Simulation summary

At the r²SCAN+rVV10 level, MgIn3Bi2 (I41/amd) shows a ρ × λ (worst axis) of 28.3 ×10⁻¹⁶ Ω m².
At the r²SCAN level, Hf4NbC5 (I4/m) shows a color coordinate L* of 70, an a* coordinate in CIELAB color space of 0.00, a yellowness (b*) of 2 and a chroma in the CIE L*a*b* colour space of 2.
At the r²SCAN+U level, CsSrUCl6 (P-31c) shows a net magnetization of 0.33 μB per atom.
According to r²SCAN, K3SbBr2F6 (C2/m) has a m_e* (DOS) of 1.1 m₀, an effective density of states for electrons at room temperature of 2.8e+19 cm⁻³, an E_CB2 − E_CB1 of 2.26 eV, a hole eff. mass of 4.6 m₀, a hole density-of-states effective mass of 6.1 m₀ and a 300 K effective density of valence-band states N_V of 3.8e+20 cm⁻³.
According to r²SCAN, AuGaGe (F-43m) has an imaginary part of the interband dielectric function at 3 eV of 10 and an imaginary part of the interband dielectric function at 5 eV of 4.2.
According to r²SCAN, Cr3Te2S2 (C2/m) has a V_zz(Te) of -9.04 ×10²¹ V/m², an EFG asymmetry parameter η at the Te site of 0.39, a V_zz(S) of 1.92 ×10²¹ V/m², an EFG asymmetry parameter η at the S site of 0.20, a size of the S NMR quadrupolar coupling C_Q of 3.22 MHz and a highest pure quadrupole resonance frequency of sulfur of 1.62 MHz.
At the r²SCAN+rVV10 level, La2SeS2 (P-3m1) shows a ⟨q_Bader⟩(La) of 1.91 e, a ⟨q_Bader⟩(Se) of -1.32 e and a ⟨q_Bader⟩(S) of -1.25 e.
According to r²SCAN, antiperovskite La3PbC has an imaginary part of the interband dielectric function at 0.5 eV of 5.9, an imaginary part of the interband dielectric function at 0.75 eV of 21, an imaginary part of the interband dielectric function at 1 eV of 32, an imaginary part of the interband dielectric function at 1.25 eV of 15, an imaginary part of the interband dielectric function at 1.5 eV of 13 and an imaginary part of the interband dielectric function at 2 eV of 13.
According to r²SCAN+rVV10, Ba4InTe5 (I4) has a 5p-projected electron count per Ba site in the occupied bands of 6.0, an occupied Ba 5p band center relative to the valence band maximum of -13.24 eV, a 5s-projected electron count per In site in the occupied bands of 1.5, an occupied In 5s band center relative to the valence band maximum of -4.09 eV, a 5p-projected electron count per In site in the occupied bands of 1.5 and a 5s-projected electron count per Te site in the occupied bands of 1.8.
According to r²SCAN, YPd4CuSn2 (R-3m) has an optical dielectric constant (real part, 633 nm) of -5.4 and an imaginary part of the relative permittivity at 633 nm of 9.5.
According to r²SCAN+rVV10, RbKPdAs (Ama2) has a Pd magnetic moment of 0.16 Bohr magnetons and an As magnetic moment of 0.12 Bohr magnetons.
According to r²SCAN+rVV10, CrMo2Se2S4 (R3m) has a conduction-band effective mass of 1.60 m₀.
At the r²SCAN+rVV10 level, CsSmS2 (R-3m) shows a G of 27.1 GPa, a Young's modulus of elasticity of 67.9 GPa, a Poisson coefficient of 0.25, a volumetric mass density of 4.82 g/cc, a hydrostatic bulk modulus of 45.7 GPa and a universal anisotropic index of 0.65.
According to r²SCAN, Nb5Ge3B (P63/mcm) has an optical dielectric constant (real part, 633 nm) of 0.75 and an imaginary part of the relative permittivity at 633 nm of 22.
At the r²SCAN level, BiMgO3 (P21/c) shows a non-SOC r2SCAN band gap of 1.69 eV.
According to r²SCAN, Ti2Co3Ni (R-3m) has an optical dielectric constant (real part, 633 nm) of -5.9 and an imaginary part of the relative permittivity at 633 nm of 24.
According to r²SCAN, Fe2RhPt (Cmmm) has a C11 of 368 GPa, a C12 of 185 GPa, a C13 of 80.7 GPa, a C22 of 299 GPa, a C23 of 193 GPa and a C33 of 360 GPa.
According to r²SCAN+U shifted to the HSE06 gap, KFeCl3 (Pnma) has a direct absorption onset at α = 1 μm⁻¹ of 3.98 eV, a theoretical absorption threshold measured from the band-gap energy of 0.07 eV, a direct absorption onset at α = 10 μm⁻¹ of 4.27 eV, a direct-transition absorption coefficient α(589 nm) of 0.00 per μm and a η_max of an ideal 0.5 μm thick solar cell (direct transitions only) of 0.0 %.
At the r²SCAN+rVV10 level, K2Tl3InCl6 (C2/m) shows a V/N of 31.5 Å3/atom.
According to r²SCAN, PdTi3Te6 (R-3) has a 4d-projected electron count per Pd site in the occupied bands of 9.3, a DOS-weighted average of E − E_F over occupied Pd 4d states of -3.10 eV, a 3d-projected electron count per Ti site in the occupied bands of 2.9, a DOS-weighted average of E − E_F over occupied Ti 3d states of -2.37 eV, a 5s-projected electron count per Te site in the occupied bands of 1.8 and a DOS-weighted average of E − E_F over occupied Te 5s states of -11.64 eV.
According to r²SCAN, InTi4S8 (R-3m) has an avg. Im ε_inter for λ from 800 to 2500 nm of 13.
According to r²SCAN, CaCu4Sb2 (R-3m) has a ρ × λ (worst axis) of 27.7 ×10⁻¹⁶ Ω m².
At the r²SCAN level, RhPt3Sn4 (P2/m) shows an imaginary part of the interband dielectric function at 3 eV of 9.9 and an imaginary part of the interband dielectric function at 5 eV of 9.6.
At the r²SCAN level, MgB2S4O16 (C2/c) shows a theoretical direct band gap of 7.23 eV.
According to r²SCAN+rVV10, Ba3Zn2Bi4 (C2/m) has a D(E_F) of 0.16 per eV per atom.
At the r²SCAN level, CaAg9Bi2 (R-3m) shows an unscreened Drude ħω_p of 4.02 eV, an energy of the lowest plasmon mode of 8.68 eV, a negative of the ratio of the real to the imaginary part of the permittivity at 633 nm of 1.1, a solar absorptance α_s (opaque) of 30 %, a daylight transmittance of a 10 nm film of 33 % and a spectral width of the indefinite-permittivity range of 0.00 eV.
At the r²SCAN+rVV10 level, C20H16Br2CuN8S2 (P-1) shows a 300 K effective density of valence-band states N_V of 6e+20 cm⁻³, a VB1–VB2 splitting in the spin channel of the VBM of 0.37 eV and an energy separation between the spin-up and spin-down valence-band maxima of 0.35 eV.
According to r²SCAN, CaY2 (P-3m1) has an unscreened Drude ħω_p of 1.72 eV, a smallest principal Drude plasma energy ħω_p of 0.64 eV, an energy of the lowest plasmon mode of 5.60 eV, a negative of the ratio of the real to the imaginary part of the permittivity at 633 nm of 0.33, a solar absorptance α_s (opaque) of 44 % and a daylight transmittance of a 10 nm film of 35 %.
At the r²SCAN+rVV10 shifted to the HSE06 gap level, GdFe(CN)6·4H2O (Cmcm) shows a refractive index in the long-wavelength limit of 1.66, a high-frequency dielectric constant ε_∞ of 2.76, a n(589 nm) of 1.69, a birefringence in the long-wavelength limit of 0.018, a birefringence value (Δn) at λ = 589 nm of 0.023 and a constringence of 30.
According to r²SCAN+rVV10 shifted to the HSE06 gap, K3NpS4 (P2/c) has a refractive index in the long-wavelength limit of 2.58, a high-frequency dielectric constant ε_∞ of 6.66, a n(589 nm) of 2.47, a birefringence in the long-wavelength limit of 0.744, a birefringence value (Δn) at λ = 589 nm of 1.644 and a direct absorption onset at α = 1 μm⁻¹ of 1.20 eV.
At the r²SCAN level, VPd4Ag (Pmmm) shows a B_0 of 164 GPa.
According to r²SCAN, Pd6Cu2Ga (Fmmm) has a V/N of 14.0 Å3/atom.